Computed values

Compound, Symmetry, Method, Result
CsAl(SeO4)2, C2/m, r2SCAN, energy above the convex hull 0.0 meV per atom; cohesion energy 4.18 eV/atom; theoretical density 3.87 g/cm³
Sc3Cu9Ga2, Immm, r2SCAN, number of electrons in occupied 4p states per Ga atom 2.9; band center ε_4p − EF of occupied Ga states -3.40 eV
WMo2, P-1, r2SCAN, average W Bader charge -0.14 e; average Mo Bader charge 0.07 e
BaLa4Si3O13, P63, r2SCAN, cell volume per atom 14.5 Å³/atom